r²SCAN run on Ru2Co2NiSi10 [C2/m, No. 12] finished: cell volume per atom = 13.4 Å³ per atom
GGA-PBEsol run on (001)-oriented ScSbO4 surface [P21/c, No. 14], 7.9-Å-thick slab finished: E_surf = 1.43 J/m^2
mBEEF run on BeHg3Te3S [Pm, No. 6] finished: cell volume per atom = 29.4 Å³ per atom
r²SCAN run on LiLa2FeO6 [R-3, No. 148], P at the Fe position (PFe), 1 in every 4 substituted (remark: not the ground state) finished: a = 5.412 Å, length of lattice vector c = 13.08 Å, average bond length at the dopant site (6 nearest neighbors) = 1.722 Å, relative change in mean atomic volume = -1.376 %
DFT-LDA run on InAl3P4 [R3m], Cd substituting for In, 1 in 4 (remark: doubtful: the moment doesn't fit the electron count, so bands are partly filled on this k-mesh) finished: total spin magnetic moment of the cell = 0.557 Bohr magnetons, largest local spin magnetic moment μ_spin = 0.066 Bohr magnetons
PBEsol+DMFT run on Hf4VN4 [I4/m], (110) surface, 4.9 Å film finished: largest local d moment surviving at long times in the paramagnet = 0.579 Bohr magnetons, maximum equal-time d-shell moment = 1.877 Bohr magnetons, mass enhancement factor = 1.207
optB86b-vdW run on Pt2Zn3Ge2 [P63/mmc, No. 194], In at the Zn position (InZn) (9-fold site), 1 in every 18 substituted (remark: doubtful: it includes the strain energy of another functional's geometry) finished: energy of substitution = 0.77 eV
DFT-LDA run on ZnBiInS4 [Imma, No. 74], neutral Zn-site vacancy (VZn), cell size N_atoms = 28 (remark: doubtful) finished: total spin magnetic moment of the cell = 0.000 Bohr magnetons
PET-OMat-S (machine-learned potential) run on (101)-oriented CoCuSn4 surface [P4/mmm, No. 123], 14.4-Å-thick slab finished: E_surf = 0.46 J/m^2
DFT-LDA run on PbO2 [Pnnm], (010) surface, 12.5 Å film finished: EA = 7.68 eV
r²SCAN run on trirutile WV2O6, Sn at the vanadium position (Sn_V), 1 in every 8 substituted finished: energy of substitution = 2.82 eV
mBJ run on Ni2GeO4 [Fd-3m] finished: largest local spin magnetic moment μ_spin = 1.780 Bohr magnetons; vs measured: ordered moment = 2.2 μB (cubic, for Ni, 4.2 K)
HSE run on InTaOBr4 [P1, No. 1], neutral H interstitial (H_i), cell size N_atoms = 28 finished: calculated max. energy gap near E_F = 1.309 eV, calculated E_gap (HOMO-LUMO) = 0.000 eV
GGA-PBEsol run on Ni3Ti-type ZrPd3 finished: density of electronic states g(E) within roughly 0.4 eV on either side of the Fermi level = 0.193 states/eV per atom
TM run on AuNi5Se8 [F-43m], neutral Se vacancy (next to 4 Ni), 28-atom cell, from the pure elements (remark: doubtful: it includes the strain energy of another functional's geometry) finished: formation energy = 1.96 eV
HSE run on Ca3InN3 [P63/m, No. 176], neutral H interstitial (H_i), cell size N_atoms = 28 finished: calculated max. energy gap near E_F = 0.646 eV, calculated E_gap (HOMO-LUMO) = 0.086 eV, total spin magnetic moment of the cell = 1 Bohr magnetons, largest local spin magnetic moment μ_spin = 0.049 Bohr magnetons